Simulation summary

Within scalar-relativistic MP2, the Tc–Pd pair (neutral atoms, isolated) (b = 0 trajectory on the lowest electronic state found, as a function of relative translational energy) (remark: not checked against measurements; less sure, as one determinant describes the pair poorly; far from CCSD(T), as second order isn't enough) is found to have a minimum approach distance at an energy of 3 eV of 1.773 angstrom. the Fe–Os pair (neutral atoms, isolated) (b = 0 trajectory on the lowest electronic state found, as a function of relative translational energy) was studied in scalar-relativistic LDA (remark: not checked against measurements), where its minimum approach distance at an energy of 300 eV equals 0.846 angstrom, its minimum approach distance at an energy of 1000 eV equals 0.642 angstrom and its minimum approach distance at an energy of 3000 eV equals 0.4664 angstrom. the S–Xe pair (neutral atoms, isolated) (b = 0 trajectory on the lowest electronic state found, as a function of relative translational energy) was studied in scalar-relativistic PBE0 (remark: not checked against measurements), where its minimum approach distance at an energy of 1 eV equals 2.145 angstrom, its minimum approach distance at an energy of 3 eV equals 1.928 angstrom, its minimum approach distance at an energy of 10 eV equals 1.682 angstrom, its minimum approach distance at an energy of 30 eV equals 1.435 angstrom, its minimum approach distance at an energy of 100 eV equals 1.134 angstrom and its minimum approach distance at an energy of 300 eV equals 0.843 angstrom. Within scalar-relativistic Hartree-Fock, the Ne–Os pair (neutral atoms, isolated) (b = 0 trajectory on the lowest electronic state found, as a function of relative translational energy) (remark: not checked against measurements) is found to have a minimum approach distance at an energy of 300 eV of 0.726 angstrom, a minimum approach distance at an energy of 1000 eV of 0.518 angstrom and a minimum approach distance at an energy of 3000 eV of 0.3542 angstrom. the Ne–Cl pair (neutral atoms, isolated) (b = 0 trajectory on the lowest electronic state found, as a function of relative translational energy) was studied in scalar-relativistic MP2 (remark: not checked against measurements), where its minimum approach distance at an energy of 1 eV equals 1.995 angstrom, its minimum approach distance at an energy of 3 eV equals 1.709 angstrom, its minimum approach distance at an energy of 10 eV equals 1.373 angstrom, its minimum approach distance at an energy of 30 eV equals 1.053 angstrom, its minimum approach distance at an energy of 100 eV equals 0.784 angstrom and its minimum approach distance at an energy of 300 eV equals 0.582 angstrom. the Sr–W pair (neutral atoms, isolated) (b = 0 trajectory on the lowest electronic state found, as a function of relative translational energy) was studied in scalar-relativistic CCSD(T) (remark: not checked against measurements), where its minimum approach distance at an energy of 300 eV equals 0.941 angstrom and its minimum approach distance at an energy of 1000 eV equals 0.695 angstrom. Within scalar-relativistic ωB97M-V, an isolated pair of neutral Ca and Sr atoms (lowest electronic state found, head-on collision, by centre-of-mass energy) (remark: not checked against measurements) is found to have a minimum approach distance at an energy of 1000 eV of 0.556 angstrom and a minimum approach distance at an energy of 3000 eV of 0.3817 angstrom. Within scalar-relativistic LDA, the Ar–Ag pair (neutral atoms, isolated) (b = 0 trajectory on the lowest electronic state found, as a function of relative translational energy) (remark: not checked against measurements) is found to have a minimum approach distance at an energy of 1 eV of 2.089 angstrom, a minimum approach distance at an energy of 3 eV of 1.857 angstrom, a minimum approach distance at an energy of 10 eV of 1.587 angstrom, a minimum approach distance at an energy of 30 eV of 1.329 angstrom, a minimum approach distance at an energy of 100 eV of 1.040 angstrom and a minimum approach distance at an energy of 300 eV of 0.806 angstrom. Within scalar-relativistic LDA, the N–La pair (neutral atoms, isolated) (b = 0 trajectory on the lowest electronic state found, as a function of relative translational energy) (remark: not checked against measurements) is found to have a minimum approach distance at an energy of 1000 eV of 0.4574 angstrom and a minimum approach distance at an energy of 3000 eV of 0.2963 angstrom. Within scalar-relativistic MP2, an isolated pair of neutral Sb and Os atoms (lowest electronic state found, head-on collision, by centre-of-mass energy) (remark: not checked against measurements; lacks spin-orbit coupling, which matters here) is found to have a minimum approach distance at an energy of 1 eV of 1.917 angstrom, a minimum approach distance at an energy of 3 eV of 1.856 angstrom, a minimum approach distance at an energy of 10 eV of 1.714 angstrom, a minimum approach distance at an energy of 30 eV of 1.514 angstrom, a minimum approach distance at an energy of 100 eV of 1.252 angstrom and a minimum approach distance at an energy of 300 eV of 1.002 angstrom. the K–Kr pair (neutral atoms, isolated) (b = 0 trajectory on the lowest electronic state found, as a function of relative translational energy) was studied in scalar-relativistic CCSD(T) (remark: not checked against measurements), where its minimum approach distance at an energy of 1000 eV equals 0.542 angstrom. Within scalar-relativistic PBE0, an isolated pair of neutral V and Pt atoms (lowest electronic state found, head-on collision, by centre-of-mass energy) (remark: not checked against measurements; lacks spin-orbit coupling, which matters here) is found to have a minimum approach distance at an energy of 1 eV of 1.670 angstrom, a minimum approach distance at an energy of 3 eV of 1.608 angstrom, a minimum approach distance at an energy of 10 eV of 1.475 angstrom, a minimum approach distance at an energy of 30 eV of 1.299 angstrom and a minimum approach distance at an energy of 100 eV of 1.071 angstrom. Within scalar-relativistic ωB97M-V, the Ru–Os pair (neutral atoms, isolated) (b = 0 trajectory on the lowest electronic state found, as a function of relative translational energy) (remark: not checked against measurements) is found to have a minimum approach distance at an energy of 300 eV of 0.951 angstrom, a minimum approach distance at an energy of 1000 eV of 0.725 angstrom and a minimum approach distance at an energy of 3000 eV of 0.533 angstrom. Within scalar-relativistic MP2, the Li–Ti pair (neutral atoms, isolated) (b = 0 trajectory on the lowest electronic state found, as a function of relative translational energy) (remark: not checked against measurements) is found to have a minimum approach distance at an energy of 1 eV of 1.905 angstrom, a minimum approach distance at an energy of 3 eV of 1.536 angstrom, a minimum approach distance at an energy of 10 eV of 1.158 angstrom, a minimum approach distance at an energy of 30 eV of 0.900 angstrom, a minimum approach distance at an energy of 100 eV of 0.629 angstrom and a minimum approach distance at an energy of 300 eV of 0.4179 angstrom. Within scalar-relativistic r2SCAN, the I–Hf pair (neutral atoms, isolated) (b = 0 trajectory on the lowest electronic state found, as a function of relative translational energy) (remark: not checked against measurements; lacks spin-orbit coupling, which matters here) is found to have a minimum approach distance at an energy of 1 eV of 2.049 angstrom, a minimum approach distance at an energy of 3 eV of 1.971 angstrom, a minimum approach distance at an energy of 10 eV of 1.803 angstrom, a minimum approach distance at an energy of 30 eV of 1.572 angstrom and a minimum approach distance at an energy of 100 eV of 1.267 angstrom. Within scalar-relativistic LDA, the Si–V pair (neutral atoms, isolated) (b = 0 trajectory on the lowest electronic state found, as a function of relative translational energy) (remark: not checked against measurements) is found to have a minimum approach distance at an energy of 1 eV of 1.606 angstrom, a minimum approach distance at an energy of 3 eV of 1.527 angstrom, a minimum approach distance at an energy of 10 eV of 1.360 angstrom, a minimum approach distance at an energy of 30 eV of 1.146 angstrom, a minimum approach distance at an energy of 100 eV of 0.909 angstrom and a minimum approach distance at an energy of 300 eV of 0.668 angstrom. Within scalar-relativistic LDA, an isolated pair of neutral Ne and Na atoms (lowest electronic state found, head-on collision, by centre-of-mass energy) (remark: not checked against measurements) is found to have a minimum approach distance at an energy of 1000 eV of 0.3172 angstrom and a minimum approach distance at an energy of 3000 eV of 0.1856 angstrom. the Tc–Pt pair (neutral atoms, isolated) (b = 0 trajectory on the lowest electronic state found, as a function of relative translational energy) was studied in scalar-relativistic Hartree-Fock (remark: not checked against measurements), where its minimum approach distance at an energy of 300 eV equals 0.963 angstrom, its minimum approach distance at an energy of 1000 eV equals 0.732 angstrom and its minimum approach distance at an energy of 3000 eV equals 0.536 angstrom. the Ga–Tc pair (neutral atoms, isolated) (b = 0 trajectory on the lowest electronic state found, as a function of relative translational energy) was studied in scalar-relativistic MP2 (remark: not checked against measurements), where its minimum approach distance at an energy of 1000 eV equals 0.614 angstrom and its minimum approach distance at an energy of 3000 eV equals 0.4403 angstrom. the Si–Br pair (neutral atoms, isolated) (b = 0 trajectory on the lowest electronic state found, as a function of relative translational energy) was studied in scalar-relativistic CCSD(T) (remark: not checked against measurements), where its minimum approach distance at an energy of 1 eV equals 1.692 angstrom, its minimum approach distance at an energy of 3 eV equals 1.627 angstrom, its minimum approach distance at an energy of 10 eV equals 1.480 angstrom, its minimum approach distance at an energy of 30 eV equals 1.273 angstrom, its minimum approach distance at an energy of 100 eV equals 0.982 angstrom and its minimum approach distance at an energy of 300 eV equals 0.723 angstrom. the Ge–Ge pair (neutral atoms, isolated) (b = 0 trajectory on the lowest electronic state found, as a function of relative translational energy) was studied in scalar-relativistic Hartree-Fock (remark: not checked against measurements), where its minimum approach distance at an energy of 1 eV equals 1.863 angstrom, its minimum approach distance at an energy of 3 eV equals 1.760 angstrom, its minimum approach distance at an energy of 10 eV equals 1.534 angstrom, its minimum approach distance at an energy of 30 eV equals 1.280 angstrom, its minimum approach distance at an energy of 100 eV equals 1.010 angstrom and its minimum approach distance at an energy of 300 eV equals 0.800 angstrom. an isolated pair of neutral Ge and W atoms (lowest electronic state found, head-on collision, by centre-of-mass energy) was studied in scalar-relativistic r2SCAN (remark: not checked against measurements; lacks spin-orbit coupling, which matters here), where its minimum approach distance at an energy of 1 eV equals 1.839 angstrom, its minimum approach distance at an energy of 3 eV equals 1.756 angstrom, its minimum approach distance at an energy of 10 eV equals 1.596 angstrom, its minimum approach distance at an energy of 30 eV equals 1.388 angstrom and its minimum approach distance at an energy of 100 eV equals 1.125 angstrom. Within scalar-relativistic PBE0, the Cd–Os pair (neutral atoms, isolated) (b = 0 trajectory on the lowest electronic state found, as a function of relative translational energy) (remark: not checked against measurements; lacks spin-orbit coupling, which matters here) is found to have a minimum approach distance at an energy of 1 eV of 2.186 angstrom, a minimum approach distance at an energy of 3 eV of 2.031 angstrom, a minimum approach distance at an energy of 10 eV of 1.786 angstrom, a minimum approach distance at an energy of 30 eV of 1.524 angstrom and a minimum approach distance at an energy of 100 eV of 1.230 angstrom. an isolated pair of neutral Fe and Pb atoms (lowest electronic state found, head-on collision, by centre-of-mass energy) was studied in scalar-relativistic Hartree-Fock (remark: not checked against measurements), where its minimum approach distance at an energy of 1000 eV equals 0.662 angstrom and its minimum approach distance at an energy of 3000 eV equals 0.4822 angstrom. Within scalar-relativistic CCSD(T), the Be–Si pair (neutral atoms, isolated) (b = 0 trajectory on the lowest electronic state found, as a function of relative translational energy) (remark: not checked against measurements) is found to have a minimum approach distance at an energy of 1 eV of 1.620 angstrom, a minimum approach distance at an energy of 3 eV of 1.492 angstrom, a minimum approach distance at an energy of 10 eV of 1.238 angstrom, a minimum approach distance at an energy of 30 eV of 0.914 angstrom, a minimum approach distance at an energy of 100 eV of 0.622 angstrom and a minimum approach distance at an energy of 300 eV of 0.4238 angstrom. Within scalar-relativistic PBE0, an isolated pair of neutral K and Zn atoms (lowest electronic state found, head-on collision, by centre-of-mass energy) (remark: not checked against measurements) is found to have a minimum approach distance at an energy of 1000 eV of 0.513 angstrom and a minimum approach distance at an energy of 3000 eV of 0.3425 angstrom. the Ca–Zn pair (neutral atoms, isolated) (b = 0 trajectory on the lowest electronic state found, as a function of relative translational energy) was studied in scalar-relativistic CCSD(T) (remark: not checked against measurements; less sure, as one determinant describes the pair poorly), where its minimum approach distance at an energy of 10 eV equals 1.643 angstrom, its minimum approach distance at an energy of 30 eV equals 1.280 angstrom and its minimum approach distance at an energy of 3000 eV equals 0.3483 angstrom. Within scalar-relativistic MP2, the Cd–I pair (neutral atoms, isolated) (b = 0 trajectory on the lowest electronic state found, as a function of relative translational energy) (remark: not checked against measurements) is found to have a minimum approach distance at an energy of 1 eV of 2.115 angstrom, a minimum approach distance at an energy of 3 eV of 1.991 angstrom, a minimum approach distance at an energy of 10 eV of 1.774 angstrom, a minimum approach distance at an energy of 30 eV of 1.525 angstrom and a minimum approach distance at an energy of 100 eV of 1.241 angstrom. an isolated pair of neutral C and S atoms (lowest electronic state found, head-on collision, by centre-of-mass energy) was studied in scalar-relativistic r2SCAN (remark: not checked against measurements; the basis may hold a barely bound electron too tightly), where its minimum approach distance at an energy of 3000 eV equals 0.1728 angstrom. the S–Mn pair (neutral atoms, isolated) (b = 0 trajectory on the lowest electronic state found, as a function of relative translational energy) was studied in scalar-relativistic Hartree-Fock (remark: not checked against measurements), where its minimum approach distance at an energy of 1000 eV equals 0.467 angstrom and its minimum approach distance at an energy of 3000 eV equals 0.3085 angstrom. Within scalar-relativistic ωB97M-V, an isolated pair of neutral Y and Ag atoms (lowest electronic state found, head-on collision, by centre-of-mass energy) (remark: not checked against measurements) is found to have a minimum approach distance at an energy of 1000 eV of 0.682 angstrom and a minimum approach distance at an energy of 3000 eV of 0.481 angstrom. the Co–Co pair (neutral atoms, isolated) (b = 0 trajectory on the lowest electronic state found, as a function of relative translational energy) was studied in scalar-relativistic MP2 (remark: not checked against measurements; far from CCSD(T), as second order isn't enough), where its minimum approach distance at an energy of 1 eV equals 1.385 angstrom, its minimum approach distance at an energy of 3 eV equals 1.345 angstrom, its minimum approach distance at an energy of 10 eV equals 1.251 angstrom and its minimum approach distance at an energy of 30 eV equals 1.111 angstrom.